Computed values

| formula | system | functional | remark | result |
|---|---|---|---|---|
| gas-phase reaction HCl + SiF(OSiH3)3 → HF + SiCl(OSiH3)3 | second reactant: a molecular model of a fluoride; surface modeled: silica | PW6B95-D3(BJ)//ωB97X-D3(BJ) | not checked against measurements | ΔH of reaction at 298 K 53.3 kJ/mol |
| gas-phase reaction Pb(OtBu)4 → Pb(OH)(OtBu)3 + Me2C=CH2 | - | r2SCAN-D4//PBE0-D3(BJ) | not checked against measurements | enthalpy change of the reaction at 298 K 75.5 kJ/mol |